{"formula": "(110) BC2N surface", "sg": "P222_1", "case": "d_slab = 10.2 Å", "xc": "DFT-PBEsol", "electron affinity [eV]": 5.2}
{"formula": "vacancy-ordered double perovskite Cs2SnCl6", "sg": "Fm-3m", "case": "(111) surface, 18.6 Å film", "xc": "DFT-PBE", "electron affinity [eV]": 4.2}
{"formula": "WMoSe4", "sg": "C2/m", "case": "nanosheet, 2 layers thick", "xc": "rSCAN", "electron affinity [eV]": 3.9}
{"formula": "Ga4Se3S", "sg": "Cm", "case": "nanosheet, layer number N = 1", "xc": "DFT (LDA)", "remark": "doubtful", "electron affinity [eV]": 3.8}